Simulation summary

## BiCu₃Se₄ in C2/m, no. 12
DFT-PBEsol results
N(E) within ~0.2 eV of E_F: 0.407 states/eV per atom